DFT results

Task: estimate the PBEsol ΔSCF on r2SCAN+rVV10 geometries result for a surface Mo atom (bonded to 10 Mo, and to Si of the adsorbate; 0.1 Å above the adsorbate-free surface's top heavy atom) beside intact adsorbed SiH3 on adsorbate-free Mo (110) facet (adsorbate coverage of 0.89 per nm²) (remark: its lab check passed, but had no case like this; at best metastable, as a reacted form is lower).
Answer: EB(Mo 3d5/2) (EF = 0, calibrated to one experimental line) 227.65 eV and binding energy offset of the molybdenum 3d5/2 photoemission peak from the substrate's own peak -0.25 eV